First-principles data

| formula | symmetry | method | remark | formation energy [eV per atom] |
|---|---|---|---|---|
| Al-Zr-Zn compound AlZrZn2 | P4/mmm | r²SCAN+SOC | - | -0.19 |
| lithium silver bismuth bromide (Li2AgBiBr6) | R3 | r2SCAN meta-GGA | - | -1.22 |
| Al1 Br5 Cs2 F1 Na1 | I4mm | GGA-PBEsol | - | -1.90 |
| Rh-Pt-Al compound RhPt4Al5 | P4/mmm | PET-OMat-S (machine-learned potential) | - | -0.96 |
| ordered Ba0.5Sr0.25Ca0.25 | F-43m | rMS-RPBEl | - | 0.02 |
| CaY2P | R-3m | r2SCAN meta-GGA | - | -0.87 |
| Mg-La-Ti compound Mg6LaTi | P4/mmm | GGA-PBEsol | not the ground state | 0.07 |
| cesium thallium iodide (CsTlI2) | R3m | PET-MAD-S 1.6 (machine-learned potential) | - | -1.37 |